First-principles data

O2Ti5 (space group C2/c) / SOGGA / theoretical energy gap: 0.00 eV
SnSi3CGe3 (space group R3m), Ga substituting for Sn, 1 in 4 / r²SCAN / density of electronic states g(E) within roughly 0.4 eV on either side of the Fermi level: 0.106 states/eV per atom
Sr2CuO2ClI (space group I4mm), (100) surface, 7.9 Å film / r²SCAN / E_vac − EF: 4.35 eV
Pb7S3Se4 (space group C2/m) / TM (remark: doubtful: it includes the strain energy of another functional's geometry) / formation energy: -0.57 eV per atom
GaRh2Sc4 (space group R-3m), (0001)-oriented surface, 14.5 Å film / r²SCAN / surface energy γ: 1.10 J/m²
ordered Cd0.25Hg0.75Se (space group I-42m), Ga replacing Cd, 1 in 4 / HSE / theoretical energy gap between occupied and unoccupied states: 0.000 eV
GeHfTa (space group I4/mmm), (001)-oriented surface, 14.6 Å film / WC / theoretical energy gap: 0.00 eV
HgSeSn (space group P3m1), (11-20)-oriented surface, 8.3 Å film / HSE / ionization potential: 5.02 eV
Ag2Pd5 (space group C2/c), (100)-oriented surface, 12.3 Å film / r²SCAN / average nearest-neighbor distance ⟨dNN⟩: 2.720 Å / z_max − z_min of the slab's atomic positions: 11.22 Å / shortest nearest-neighbor distance: 2.683 Å
AlCr (space group P4/nmm), (101)-oriented surface, 10.6 Å film / GGA-PBEsol / surface energy γ: 2.65 J/m²
Co4CuNb (space group F-43m), Ir replacing Co, 1 in 16 / HSE (remark: doubtful: the cell isn't fully relaxed) / density of electronic states g(E) within roughly 0.4 eV on either side of the Fermi level: 0.370 states/eV per atom / spin polarization ratio near the Fermi energy: -12.07 % / cell spin magnetic moment: 23.8 μB / maximum spin magnetic moment on a single atom: 2.075 μB
HfV2O7 (space group Pa-3), Ag substituting for V, 1 in 8 / GGA-PBEsol / cell spin magnetic moment: 2 μB / maximum spin magnetic moment on a single atom: 0.648 μB
CoO12Te4Zn3 (space group P-1) / HSE / formation energy: -1.15 eV per atom
HfMgPd2 (space group Fm-3m), Mn replacing Hf, 1 in 8 / HSE / density of electronic states g(E) within roughly 0.4 eV on either side of the Fermi level: 0.472 states/eV per atom / spin polarization ratio near the Fermi energy: -2.10 % / cell spin magnetic moment: 4.721 μB / maximum spin magnetic moment on a single atom: 4.616 μB
Cd2MgSSe2 (space group P3m1), (11-20)-oriented surface, 3.9 Å film / r²SCAN / conduction band minimum below the vacuum level: 3.69 eV
Ta4Ir (space group I4/m), (100) surface, 10.7 Å film / BEEF-vdW / E_vac − EF: 4.05 eV
Ba2La2N10TiZr3 (space group I4mm) / r²SCAN / volume per atom: 15.8 Å^3/atom
Ba3NbFe2O9 (space group P-3m1) / PBEsol+DMFT / largest paramagnetic-state d-shell local moment at long times: 4.275 μB / maximum equal-time d-shell moment: 4.365 μB
IrSi2Y2 (space group C2/m), Ge replacing Si (next to 1 Ir, 1 Si and 7 Y), 1 in 12 / HSE (remark: doubtful: it includes the strain energy of another functional's geometry) / ΔE_sub: -0.10 eV
CdGeN2 (space group I-42d) / PBEsol+D3 / theoretical widest band gap in the vicinity of the Fermi level: 0.836 eV / theoretical energy gap between occupied and unoccupied states: 0.836 eV
Bi2S3Sb2Te3, neutral S vacancy (next to 1 Bi and 2 Sb) in a sheet, 20-atom cell / optB88-vdW / ionization potential: 4.90 eV
SrHI (strontium hydride iodide), S replacing I in a sheet, 1 in 8 / HSE (remark: doubtful) / ionization potential: 7.21 eV
Nb7Pt (space group R-3m), Pd replacing Pt, 1 in 4 / r2SCAN-L / density of electronic states g(E) within roughly 0.4 eV on either side of the Fermi level: 0.869 states/eV per atom
FeSi2 (iron disilicide) (space group P4/mmm), vanadium replacing Si, 1 in 16 / r²SCAN / a-axis length: 2.675 Å / cell length c: 5.168 Å / doped-site bond distance d_avg, averaged over the 5 nearest neighbours: 2.418 Å / change in cell volume per atom: 0.901 %
Bi2AsTe (space group R-3m), neutral Bi vacancy, 32-atom cell / r²SCAN / mean radial shift ⟨Δr⟩ of the defect's first neighbours (negative if inward): 0.043 Å / max. displacement of host atoms: 0.212 Å
V4NiGa (space group Cmmm), (100) surface, 9.8 Å film / r2SCAN+rVV10 / surface energy γ: 2.79 J/m²
AsIn5NP3 (space group Cm), (010)-oriented surface, 4.0 Å film / r²SCAN / surface energy γ: 0.55 J/m²
La2ZnIrO6 (space group P21/c), (010) surface, 11.5 Å film / r2SCAN+D3(BJ) / ionization potential: 4.68 eV
Ba3FeO8Ru (space group R3m) / r²SCAN / volume per atom: 16.1 Å^3/atom
Tl3OAt (space group P63/mmc) / r²SCAN / conduction-band effective mass: 0.24 m0
Sb3Sc10Te3 (space group P-62m), I replacing Te, 1 in 6 / PET-OMAD-S (machine-learned potential) / ΔE_sub: 1.20 eV
CaFe2PSi, (100) thin film, about 8 Å thick, with Sr for the outermost Ca / GGA-PBEsol / density of electronic states g(E) within roughly 0.2 eV on either side of the Fermi level: 0.820 states/eV per atom / spin polarization ratio near the Fermi energy: -35.75 % / maximum spin magnetic moment on a single atom: 1.536 μB